Computed values

compound, symmetry, system, theory, remark, energy relative to the P312 ordering [meV/atom]
Ta6CN2, P-31c, -, rSCAN, doubtful: it includes the strain energy of another functional's geometry, 0.179
SrGeTeS6, P-31c, -, SCAN, doubtful: it includes the strain energy of another functional's geometry, 0.136
V6PN2, P-31m, "ordering with P-31m symmetry, 67% of pairs unlike", PET-OMat-S (machine-learned potential), -, -10.59